* amorphous Ga-Zn mixed oxide with a molar Ga-to-Zn ratio of 5:1, O atom (bonded to 3 Ga at 1.88 to 1.96 Å), quenched, defect-free, sample ID 2: HSE06 on r2SCAN geometries (remark: such values missed their lab check; a learned potential made the glass) NQCC C_Q for ¹⁷O 6.29 MHz
* clean TiN(100) surface, RuO4 adsorbed on a full inhibitor layer of pyridine (bound by pyridine → C5H4N* + ½ H2; 4.5 per nm²), less one molecule per cell,, 1.78 nm² periodic slab model: rev-vdW-DF2//r2SCAN+rVV10 (remark: not checked against measurements; its electronic state is in doubt) non-dissociative adsorption energy (negative if bound) -4.60 eV
* metathesis reaction Pt(CH3)2(CO)2 + Si2H6 → PtH(CH3)(CO)2 + CH3SiH2SiH3 in the gas phase: ωB97X-D3(BJ) length of the newly formed Pt–H bond in the first product 1.60 Å, MBO(Pt–H) for the new bond in the first product 0.85, q_Hirshfeld(Pt) in product 1 0.19 e, r(Si–C) for the bond formed in the second product 1.88 Å, Si-C Mayer BO (bond formed, product 2) 1.11, partial atomic charge (Hirshfeld) of the reaction-center Si in product 2 0.23 e
* diamond cubic Si (space group Fd-3m), B on Si's site next to interstitial Fe, charge +1, spin 2, about Cs symmetry, nucleus: Si with 1 B at 2.10 Å and 3 Si at 2.39 Å, 4.27 Å from the atom with the most spin: HSE06 Voronoi spin population of the atom 0.025 electrons, integrated s spin density inside the atomic PAW sphere 0.004 electrons, integrated p spin density inside the atomic PAW sphere 0.010 electrons, integrated d spin density inside the atomic PAW sphere 0.002 electrons